| crystal | space group | case | theory | remark | result |
|---|---|---|---|---|---|
| AgInSn2 | Pmm2 | - | optB88-vdW | doubtful | density of states within about 0.2 eV of the Fermi level 0.373 states/eV per atom |
| Ca4SnP | P4/mmm | - | HSE12+SOC | - | density of states within about 0.2 eV of the Fermi level 0.320 states/eV per atom |
| YNi2Al | P4/mmm | on the lattice of ScNi2Al | HSEsol+SOC | - | density of states within about 0.2 eV of the Fermi level 0.391 states/eV per atom; mean Fermi velocity 6.553 10⁵ m/s |
| Y3Rh2Ag | P4/mmm | on the lattice of Sc3Rh2Ag | vdW-DF2 | - | density of states within about 0.2 eV of the Fermi level 0.576 states/eV per atom |